Simulation summary

Calculations on OsAsSe (P21/c) with r²SCAN+rVV10 yield an incompressibility of 172 GPa.
Calculations on K<sub>2</sub>CuP (Cmcm, #63) with r²SCAN+rVV10 yield an incompressibility of 28 GPa.
With r2SCAN, we obtain for CoNi<sub>7</sub> (Fm-3m, #225) an incompressibility of 217 GPa.
Calculations on Ca<sub>5</sub>Tb<sub>4</sub>Ge<sub>10</sub> (Cmmm, #65) with r2SCAN yield an incompressibility of 63 GPa.
With r2SCAN, we obtain for Hf6Ti3C2N6 (P-31m) an incompressibility of 243 GPa.
Calculations on Sc<sub>3</sub>HfTaSnB<sub>8</sub>Sb (P3m1, #156) with r2SCAN yield an incompressibility of 139 GPa.
With r2SCAN, we obtain for La10Si8O3 (P6/mmm) an incompressibility of 84 GPa.
With PBEsol, we obtain for ZnUO<sub>4</sub> (zinc uranate) (R-3m, #166) an incompressibility of 144 GPa.